[r²SCAN] La5Al4 (C2/m): shear modulus of elasticity = 23.1 GPa, E-modulus = 58.7 GPa, Poisson ratio = 0.27, crystallographic density D_x = 5.23 g/cm3, B = 37.5 GPa, Ranganathan–Ostoja-Starzewski anisotropy index = 1.9
[r²SCAN] Y3Ni6Ga2 (Im-3m): shear modulus of elasticity = 57.2 GPa, E-modulus = 147 GPa, Poisson ratio = 0.28, crystallographic density D_x = 7.27 g/cm3, B = 112 GPa, Ranganathan–Ostoja-Starzewski anisotropy index = 0.32